Computed values

At the r2SCAN level, Hg4Se3S in P-4m2 shows a shear modulus G of 13 GPa and a modulus of elasticity of 36 GPa.